formula  case  theory  remark  result
an interstitial O2 molecule in amorphous InGaZnO4 of low density (5.53 g/cm³)  at a site beside a void where it rests at charge 0 as a triplet O2 molecule, with O bonded to no metal, and O bonded to no metal  r2SCAN  a learned potential made the glass; not checked against measurements, and a related check on crystals missed; one site in one model; includes a lasting rearrangement of the glass  transition level below conduction band (0/-1) 0.28 eV; transition level below conduction band (-1/-2) 0.58 eV
interstitial O in amorphous In-Zn oxide (In:Zn = 1:1)  at a site where it rests at charge 0 as a peroxide ion, with O bonded to In at 2.16 Å, In at 2.16 Å, and O bonded to Zn at 2.01 Å, In at 2.23 Å  DD-PBE0  a learned potential made the glass; not checked against measurements, and a related check on crystals missed; a single hole may be bound too weakly; one site in one model  transition level below conduction band (0/-1) 0.15 eV; transition level below conduction band (-1/-2) 1.43 eV; transition level above valence band (0/-1) 2.61 eV; transition level above valence band (-1/-2) 1.33 eV
O-site F dopant in amorphous InGaZnO (In/Ga/Zn = 1/4/1)  at an O site originally bonded to Ga at 1.82 Å, Ga at 1.83 Å, Zn at 2.02 Å  DD-PBE0  a learned potential made the glass; not checked against measurements; one site in one model; the ion has left its site, so it's more like an interstitial near a neutral vacancy  transition level below conduction band (+1/-1) 0.27 eV
O-site Cl dopant in amorphous InGaZnO (In/Ga/Zn = 2/1/1)  at an O site originally bonded to Ga at 1.83 Å, Ga at 1.84 Å, Zn at 2.03 Å  HISS  a learned potential made the glass; not checked against measurements; one site in one model  transition level below conduction band (+1/-1) -0.59 eV
O-site N dopant in amorphous InGaZnO (In/Ga/Zn = 1/3/2)  at an O site originally bonded to Ga at 1.85 Å, In at 2.09 Å, In at 2.09 Å  HSE06 (relaxed in HSE06)  a learned potential made the glass; not checked against measurements, and a related check on crystals missed; one site in one model  transition level below conduction band (+1/0) 0.61 eV; transition level above valence band (+1/0) 2.38 eV
an O vacancy in amorphous In-Ga-Zn oxide (In:Ga:Zn = 2:1:3)  162-atom sample no. 2  HISS  a learned potential made the glass; not checked against measurements  transition level below conduction band (+2/0, between each charge's most stable site) -0.07 eV
interstitial O in amorphous In-Ga-Zn oxide (In:Ga:Zn = 4:2:3)  at a site where it rests at charge 0 as a peroxide ion, with O bonded to Ga at 1.92 Å, Zn at 2.08 Å, and O bonded to Zn at 1.94 Å, Zn at 1.99 Å  DD-PBE0  a learned potential made the glass; not checked against measurements, and a related check on crystals missed; one site in one model  transition level below conduction band (0/-2) 1.17 eV; transition level above valence band (0/-2) 1.92 eV
O interstitial in amorphous In-Ga-O (In:Ga = 3:1)  at a site where it rests at charge 0 as a peroxide ion, with O bonded to In at 2.11 Å, In at 2.13 Å, and O bonded to In at 2.12 Å, Ga at 2.14 Å  HISS  a learned potential made the glass; not checked against measurements, and a related check on crystals missed; a single hole may be bound too weakly; one site in one model  transition level below conduction band (-1/-2) 1.80 eV; transition level above valence band (-1/-2) 1.39 eV
one Cl atom replacing one O atom in a-Ga2O3  at an O site originally bonded to Ga at 1.83 Å, Ga at 1.91 Å, Ga at 1.92 Å  HSE06  a learned potential made the glass; not checked against measurements; one site in one model; the ion has left its site, so it's more like an interstitial near a neutral vacancy  transition level below conduction band (+1/-1) 0.00 eV
O-site N dopant in amorphous InGaZnO (In/Ga/Zn = 4/1/1)  at an O site originally bonded to In at 2.07 Å, In at 2.10 Å, In at 2.23 Å  HSE06 (relaxed in HSE06)  a learned potential made the glass; not checked against measurements, and a related check on crystals missed; one site in one model  transition level below conduction band (+1/0) -0.14 eV; transition level below conduction band (0/-1) 0.37 eV; transition level above valence band (+1/-1) 2.11 eV; transition level above valence band (+1/0) 2.37 eV; transition level above valence band (0/-1) 1.85 eV
N on O's site in amorphous In-Ga-Zn oxide (In:Ga:Zn = 3:2:1)  at an O site originally bonded to Ga at 1.82 Å, Zn at 1.88 Å, In at 2.14 Å  HSE06  a learned potential made the glass; not checked against measurements, and a related check on crystals missed; a single hole may be bound too weakly; one site in one model  transition level below conduction band (+1/0) -0.10 eV; transition level below conduction band (0/-1) 0.05 eV; transition level above valence band (+1/0) 2.52 eV; transition level above valence band (0/-1) 2.37 eV
Cl on O's site in amorphous In-Ga-Zn oxide (In:Ga:Zn = 1:1:2)  at an O site originally bonded to Zn at 1.97 Å, In at 2.12 Å, In at 2.17 Å, In at 2.30 Å  DD-PBE0  a learned potential made the glass; not checked against measurements; one site in one model; includes a lasting rearrangement of the glass  transition level below conduction band (+1/-1) 0.41 eV
interstitial O in amorphous In-Ga oxide (In:Ga = 1:5)  at a site where it rests at charge 0 as a peroxide ion, with O bonded to Ga at 1.91 Å, Ga at 2.04 Å, and O bonded to Ga at 2.08 Å, Ga at 2.21 Å  HISS  a learned potential made the glass; not checked against measurements, and a related check on crystals missed; one site in one model; includes a lasting rearrangement of the glass  transition level below conduction band (0/-2) 1.63 eV; transition level above valence band (0/-2) 2.63 eV
O-site N dopant in amorphous InGaZnO (In/Ga/Zn = 2/3/1)  at an O site originally bonded to Ga at 1.86 Å, In at 2.05 Å, Ga at 2.23 Å  HISS  a learned potential made the glass; not checked against measurements, and a related check on crystals missed; a single hole may be bound too weakly; one site in one model; may include the glass's own relaxation  transition level below conduction band (+1/0) 1.09 eV; transition level below conduction band (0/-1) 1.43 eV; transition level above valence band (+1/0) 2.62 eV; transition level above valence band (0/-1) 2.28 eV
O-site N dopant in amorphous InGaZnO (In/Ga/Zn = 3/1/2)  at an O site originally bonded to In at 2.08 Å, In at 2.09 Å, In at 2.12 Å  DD-PBE0  a learned potential made the glass; not checked against measurements, and a related check on crystals missed; a single hole may be bound too weakly; one site in one model  transition level below conduction band (+1/0) 1.29 eV; transition level below conduction band (0/-1) 0.52 eV; transition level above valence band (+1/0) 1.64 eV; transition level above valence band (0/-1) 2.42 eV
P atom occupying the N lattice site of a freestanding h-BN single layer  -  HSE06  the electrons may not be bound; the conduction band edge is a weakly bound state; such values missed their lab check  transition level below conduction band (0/-1) -0.31 eV
one N atom replacing one O atom in amorphous In-Ga oxide (In:Ga atomic ratio 1:1)  at an O site originally bonded to Ga at 1.98 Å, Ga at 2.04 Å, In at 2.16 Å, In at 2.54 Å  HSE06 (relaxed in HSE06)  a learned potential made the glass; not checked against measurements, and a related check on crystals missed; the RPA puts such levels lower in energy; one site in one model  transition level below conduction band (+1/-1) 0.83 eV
O-site N dopant in amorphous InGaZnO (In/Ga/Zn = 1/1/4)  at an O site originally bonded to Zn at 1.97 Å, Zn at 1.97 Å, In at 2.08 Å, In at 2.48 Å  HISS  a learned potential made the glass; not checked against measurements, and a related check on crystals missed; a single hole may be bound too weakly; one site in one model  transition level below conduction band (+1/0) 1.11 eV; transition level below conduction band (0/-1) 0.97 eV; transition level above valence band (+1/0) 2.13 eV; transition level above valence band (0/-1) 2.28 eV
one N atom replacing one O atom in amorphous In-Zn oxide (In:Zn atomic ratio 2:1)  at an O site originally bonded to Zn at 1.90 Å, In at 2.05 Å, In at 2.08 Å  HSE06  a learned potential made the glass; not checked against measurements, and a related check on crystals missed; a single hole may be bound too weakly; one site in one model; includes a lasting rearrangement of the glass  transition level below conduction band (0/-1) 0.52 eV; transition level above valence band (0/-1) 1.42 eV
one N atom replacing one O atom in amorphous In-Ga oxide (In:Ga atomic ratio 2:1)  at an O site originally bonded to Ga at 1.86 Å, Ga at 1.94 Å, In at 2.26 Å  HISS  a learned potential made the glass; not checked against measurements, and a related check on crystals missed; a single hole may be bound too weakly; one site in one model  transition level below conduction band (+1/0) 0.52 eV; transition level below conduction band (0/-1) 1.29 eV; transition level above valence band (+1/0) 2.78 eV; transition level above valence band (0/-1) 2.01 eV
(O2)_i in amorphous In–Ga–Zn–O (In:Ga:Zn = 1:2:1)  at a site beside a void where it rests at charge 0 as a triplet O2 molecule, with O bonded to no metal, and O bonded to no metal  HSE06  a learned potential made the glass; not checked against measurements, and a related check on crystals missed; one site in one model  transition level below conduction band (0/-1) 0.76 eV
one N atom replacing one O atom in a-In2O3  at an O site originally bonded to In at 2.06 Å, In at 2.13 Å, In at 2.21 Å, In at 2.44 Å  r2SCAN  a learned potential made the glass; not checked against measurements, and a related check on crystals missed; a single hole may be bound too weakly; one site in one model  transition level below conduction band (0/-1) 0.34 eV; transition level above valence band (0/-1) 0.58 eV
an interstitial O2 molecule in amorphous In-Zn oxide (In:Zn = 1:3)  at a site beside a void where it rests at charge 0 as a triplet O2 molecule, with O bonded to no metal, and O bonded to Zn at 2.27 Å  r2SCAN  a learned potential made the glass; not checked against measurements, and a related check on crystals missed; one site in one model  transition level below conduction band (0/-1) 0.59 eV
N on O's site in amorphous In-Ga-Zn oxide (In:Ga:Zn = 3:1:1)  at an O site originally bonded to Zn at 1.91 Å, In at 2.02 Å, In at 2.03 Å  DD-PBE0  a learned potential made the glass; not checked against measurements, and a related check on crystals missed; a single hole may be bound too weakly; one site in one model  transition level below conduction band (+1/0) 0.74 eV; transition level below conduction band (0/-1) 0.89 eV; transition level above valence band (+1/0) 2.26 eV; transition level above valence band (0/-1) 2.11 eV
O-site N dopant in amorphous InGaZnO (In/Ga/Zn = 5/1/6)  at an O site originally bonded to In at 2.14 Å, In at 2.20 Å, In at 2.21 Å  HSE06  a learned potential made the glass; not checked against measurements, and a related check on crystals missed; the RPA puts such levels lower in energy; one site in one model  transition level below conduction band (+1/-1) 0.21 eV
one N atom replacing one O atom in amorphous Ga-Zn oxide (Ga:Zn atomic ratio 1:1)  at an O site originally bonded to Ga at 1.83 Å, Ga at 1.84 Å, Zn at 1.98 Å  HISS  a learned potential made the glass; not checked against measurements, and a related check on crystals missed; one site in one model  transition level below conduction band (+1/-1) 2.51 eV; transition level above valence band (+1/-1) 1.47 eV